crystal & symmetry & case & theory & remark & result \\
\hline
Ruddlesden-Popper Ba$_2$ZrO$_4$ & I4/mmm & La substitutional on Ba ($\mathrm{La_{Ba}}$) & r2SCAN with HSE06 band edges & further charges may be stable & transition level ε(+1/0) measured from the VBM 4.60 eV; donor ionization energy (+1/0) 0.01 eV \\
β-TeO2 & Pbca & interstitial Li, in the growth that favours it most & r2SCAN+rVV10 with HSE06 band edges & further charges may be stable & ΔE$_f$(q = +1) with the Fermi energy at the VBM -1.23 eV; ΔE$_f$(q = 0) with the Fermi energy at the VBM 1.72 eV \\
monoclinic Zr$_8$O$_3$N(110) slab & C2/m & half a layer of O termination above 2 Zr & DFT (r2SCAN) & - & direction-averaged surface stress (tensile positive) 1.7 N/m \\
tetragonal Ag$_2$MgGeO$_4$ & I$\bar{4}$ & Ag-on-Mg antisite defect ($\mathrm{Ag_{Mg}}$) & DD-RSH-CAM & further charges may be stable & acceptor ionization energy (0/-1) 2.06 eV; transition level ε(0/-1) measured down from the CBM 1.34 eV \\
orthorhombic CdAsP(011) slab & I2$_1$2$_1$2$_1$ & half a layer of Cd termination above As, from the bulk band edges & DFT (r2SCAN) & - & valence band maximum below the vacuum level 4.3 eV \\
cubic scandium sesquioxide & - & oxygen divacancy ($\mathrm{v_{O}}$–$\mathrm{v_{O}}$) & PBE0 & at or just beyond a band edge in HSE06 & transition level ε(-1/-2) measured from the VBM 6.10 eV; transition level ε(-1/-2) measured down from the CBM 0.35 eV \\
tetragonal CdBe$_4$Te$_5$(100) slab & I$\bar{4}$m2 & CdBe$_4$Te$_5$ termination above CdBe$_4$Te$_5$, from the bulk band edges & hybrid DFT (HSE06) & - & valence band maximum below the vacuum level 5.5 eV \\
monoclinic Al$_4$TiO$_8$ & C2/m & Al interstitial ($\mathrm{Al_{i}}$) & r2SCAN with HSE06 band edges & further charges may be stable & no-phonon line energy for hole trapping by the defect in charge state +2 2.62 eV; Franck–Condon relaxation energy on hole trapping by the +2 charge state 0.83 eV; mean energy of the phonons coupled to hole capture by a centre of charge +2 90 meV; lower limit of the Huang-Rhys parameter for hole capture at q = +2 9.3; classical NMP hole-capture barrier (initial charge state +2) 0.96 eV; emission peak energy for radiative hole capture in charge state +2 1.79 eV \\
monoclinic Cd$_2$(SO$_4$)(OH)$_2$ & C2/c & In substitutional on Cd ($\mathrm{In_{Cd}}$) & r2SCAN with HSE06 band edges & further charges may be stable & number of unpaired electrons per defect of charge +1 0.00; number of unpaired electrons per defect of charge 0 1 \\
C-type yttrium sesquioxide & - & missing Y atom next to a Ca substitutional on Y ($\mathrm{v_{Y}}$–$\mathrm{Ca_{Y}}$) & hybrid DFT (HSE06) & Ca_Y–v_Y(+2) can rearrange into a lower defect; the host may rearrange around Ca_Y–v_Y(+2); the host may rearrange around v_Y(+2); a lower state of v_Y(+2) may be missing & association energy (> 0 is attractive) for $\mathrm{Ca_{Y}}^{×}$ + $\mathrm{v_{Y}}^{••}$ -> ($\mathrm{Ca_{Y}}$-$\mathrm{v_{Y}}$)$^{••}$ 0.46 eV \\
monoclinic Ni$_5$Pt(110) slab & C2/m & half a layer of Ni termination above Ni, Ni and Pt & DFT (r2SCAN) & - & outward relaxation of surface Ni atoms relative to the slab center -0.21 Å \\
monoclinic Cu$_2$HfSe$_3$ & C2/m & missing Se atom ($\mathrm{v_{Se}}$), Wyckoff 4i, at 0.42 0 0.65 in direct coordinates & r2SCAN with HSE06 band edges & - & PL FWHM (300 K, hole capture, initial charge +1) 0.34 eV \\
4H-carborundum & - & vanadium substitutional on Si, crystallographic site 2a located at 0, 0, 0 & r2SCAN with HSE06 band edges & - & full width at half maximum of the emission band at 300 K for electron capture at charge +1 0.44 eV \\
BaLu2O4 & Pnma & Lu on Ba's site & r2SCAN with HSE06 band edges & further charges may be stable & number of unpaired electrons per defect of charge +1 0.00; number of unpaired electrons per defect of charge 0 1 \\
triclinic CeHf$_7$O$_{16}$(11$\bar{3}$) slab & P$\bar{1}$ & 4 O termination above 4 O and 3 O & DFT (r2SCAN) & - & outward relaxation of surface O atoms relative to the slab center -0.01 Å \\
orthorhombic Na$_2$LuMoO$_4$(PO$_4$) & Ibca & Zr substitutional on Lu ($\mathrm{Zr_{Lu}}$) & hybrid DFT (HSE06) & further charges may be stable & transition level ε(+1/0) measured from the VBM 4.77 eV; donor ionization energy (+1/0) 0.94 eV \\